First-principles data

ytterbium(II) bromide (YbBr₂) (Pbcn, orthorhombic), (010) facet, 8.1 Å film | TM (remark: 4f levels left out) | E_vac − E_VBM: 7.1 eV
CoPt₃Ni₂ (C2/m, monoclinic) | optB86b-vdW (remark: doubtful: it includes the strain energy of another functional's geometry) | E_f: -0.1 eV atom⁻¹
Ca₃Cu₂Al₇ (C2/m, monoclinic), (100) facet, 4.5 Å film | DFT-r2SCAN | density of states within about 0.2 eV of the Fermi energy: 0.581 states/eV per atom
wurtzite magnesium selenide (P6₃mc, hexagonal), rhenium on the magnesium site, 1 in 36 | r2SCAN+D3(BJ) (remark: doubtful: the run may have ended in a false, metastable or unconverged electronic or spin state) | total magnetization of the cell: 1 Bohr magnetons | maximum local spin moment: 0.582 Bohr magnetons
BeCdSn₂As₄ (I4̄2m, tetragonal), lithium on the beryllium site, 1 in 5 | DFT-HSE06 (remark: doubtful: it includes the strain energy of another functional's geometry) | substitutional energy: 0.7 eV
Fe13Ge3 (Pm-3m), Bi substituting for Ge, 1 in 6 | DFT-PBEsol (remark: doubtful) | total magnetization of the cell: 50.91 Bohr magnetons
Y₃ZnGa₃Ge₂ (P6̄2m, hexagonal), (101̄0) facet, 18.3 Å film | WC | work function: 3.1 eV
Sc₃RhNi₂Sn₃ (P6̄2m, hexagonal) | DFT-PBEsol | density of states within about 0.2 eV of the Fermi energy: 0.399 states/eV per atom | Hill shear modulus: 50.65 GPa | Hill-averaged Young's modulus: 133.2 GPa | single-crystal elastic constant C11: 203.4 GPa | single-crystal elastic constant C12: 87.64 GPa | single-crystal elastic constant C13: 104.7 GPa
CuGa₂AsSe₂ (I4̄m2, tetragonal), bismuth on the selenium site, 1 in 10 | r2SCAN+D4 | substitutional energy: 2.0 eV
PdAg15 (P-6m2) | DFT-PBEsol | density of states within about 0.4 eV of the Fermi energy: 0.314 states/eV per atom
Co₈Ga (I4/mmm, tetragonal), (001) facet, 3.5 Å film | DFT-PBEsol | density of states within about 0.2 eV of the Fermi energy: 1.165 states/eV per atom | spin polarization P close to the Fermi level: -68.95 % | maximum local spin moment: 1.751 Bohr magnetons
Zr₄GaPN₂ (P6̄m2, hexagonal) | DFT-HSE06 (remark: doubtful: it includes the strain energy of another functional's geometry) | E_f: -1.4 eV atom⁻¹
MgLa₂Cu₃Zn₄ (P4̄m2, tetragonal), neutral missing zinc atom (site 2 of 3), 40-atom cell, from the pure elements | SevenNet-l3i5 (machine-learned potential) | formation enthalpy: 1.2 eV
La₂Zn₅Al₃ (C222, orthorhombic), germanium on the aluminum site (5-fold site), 1 in 9 | r2SCAN+SOC | density of states within about 0.4 eV of the Fermi energy: 0.384 states/eV per atom
MnAl₅ (P2₁/m, monoclinic), neutral missing aluminum atom (site 4 of 4), 36-atom cell | DFT-r2SCAN | density of states within about 0.4 eV of the Fermi energy: 0.400 states/eV per atom | spin polarization P close to the Fermi level: -20.27 % | total magnetization of the cell: 13.32 Bohr magnetons | maximum local spin moment: 2.796 Bohr magnetons
RbCo₂Se₂ (I4/mmm, tetragonal), (101) facet, 11.0 Å film | DFT-HSE06 (remark: doubtful) | calculated band gap Eg: 0.4 eV